r2SCAN+rVV10 run on CsGa3Th3Te3 (#162) finished: bulk modulus = 41 GPa
r2SCAN run on AlB12C6N10 (#38) finished: bulk modulus = 119 GPa
r2SCAN run on HoRhBi (#189), face: (0 0 1) finished: mean surface energy of the equilibrium shape = 0.87 J/m², share of the equilibrium shape on its main form of face = 77 %, flatness of the equilibrium shape = 1.11, elongation of the equilibrium shape = 1, sphericity of the equilibrium shape = 0.93, formation energy of a 5 nm particle = -0.684 eV per atom
r2SCAN run on MgTiNb7Ge4C6 (Pm) finished: volume = 14.5 Å³/atom
HSE06 with spin-orbit coupling run on CuIn2PS2 (#119) finished: theoretical band gap = 0.98 eV
r2SCAN run on MgIr2S4 (Fd-3m), (100) surface finished: surface energy = 1.10 J/m2
r2SCAN+rVV10 run on LiMgCd2ZnInS6 (#10) finished: net magnetic moment = 0.00 μB/atom
r2SCAN run on Mo3GaSi5(102) slab (#62) finished: work function = 4.67 eV
HSE06 run on Li5CuS3 (#119) finished: theoretical least direct gap = 3.60 eV, density = 2.41 g/cm³, energy above competing phases = 4 meV/atom
r2SCAN+rVV10 run on SrCaGe (#62) finished: density = 3.69 g/cm³, energy above competing phases = -32 meV/atom, cohesive energy = 3.49 eV/atom
r2SCAN+rVV10 run on PdSn4Te4 (#160) finished: formation energy = -0.08 eV/atom
HSE06 run on Cs3LuH6 (#2) finished: theoretical band gap = 3.89 eV
r2SCAN run on Ba2BiZnO6 (#225) finished: density = 7.46 g/cm³, energy above competing phases = 68 meV/atom, cohesive energy = 4.36 eV/atom, states at Fermi level = 0.53 per eV per atom
LDA run on Ni5Be4Si2 (#71) finished: theoretical band gap = 0.00 eV
r2SCAN run on Gd4Cu2O(213) slab (#139) finished: surface energy = 1.00 J/m2
DD-r2SCANH with spin-orbit coupling run on ordered Mg0.5Zn0.5GeAs0.5P1.5 (#1) finished: theoretical band gap = 1.83 eV
r2SCAN+U run on Ni7Rh2O10 (#2) finished: theoretical least direct gap = 1.93 eV
r2SCAN run on AlIrO3 (P63/mmc) finished: density = 8.92 g/cm³, energy above competing phases = 124 meV/atom, cohesive energy = 5.81 eV/atom
derived from a search for surface states (r2SCAN) run on BeSi4O9 (#77) (remark: may differ on a face or cut of like energy; a learned potential puts a cut that couldn't be used 0.79 J/m² lower) finished: share of the crystal's semilocal gap that the face keeps = 43 %
r2SCAN run on MnRhTe4 (#14) (remark: the magnetic order is undecided) finished: largest atomic moment = 4.11 μB, magnetisation = 0.00 T, size of the spin polarisation at Fermi level = 0.00 %, lead of parallel spins over the best other order = -4 meV per magnetic atom
r2SCAN+rVV10 run on wurtzite beryllium selenide (#186) finished: density = 4.28 g/cm³, energy above competing phases = 8 meV/atom, cohesive energy = 4.23 eV/atom; vs measured: BeSe (F-43m): cohesive energy = 725 kJ/mol (heats of formation); BeSe (sphalerite, F-43m): density = 4.315 g/cm³
r2SCAN run on BeGa2SiAs4(110) slab (#82) (remark: may be polar) finished: surface energy = 0.90 J/m2
r2SCAN run on NaSr4SnSe2S2 (#111) finished: net magnetic moment = 0.00 μB/atom
HSEsol run on CuZrNS (R-3m) finished: formation energy = -1.31 eV/atom
r2SCAN run on Zr20Cd7Ga5N12 (#156) finished: density = 7.27 g/cm³, energy above competing phases = 91 meV/atom, cohesive energy = 5.57 eV/atom, states at Fermi level = 0.47 per eV per atom
r2SCAN+rVV10 run on ScSiS3 (R-3) finished: volume = 21.2 Å³/atom
r2SCAN run on ordered Ta0.5Nb0.5(210) slab (#131) finished: work function = 3.93 eV
r2SCAN+rVV10 run on ordered In0.25Ga0.75Sb0.75As0.25 (#186) finished: volume = 28.3 Å³/atom
r2SCAN run on Hf2Tl2C (#194) finished: volume = 19.9 Å³/atom
r2SCAN run on Ti21Mo7N30 (#162) finished: volume = 9.8 Å³/atom
r2SCAN run on Pt2Ga2Al (#164) finished: density = 11.44 g/cm³, energy above competing phases = 29 meV/atom, cohesive energy = 4.92 eV/atom, states at Fermi level = 0.18 per eV per atom
HSE06 run on ZnZrSn5O13 (#12) finished: theoretical band gap = 3.17 eV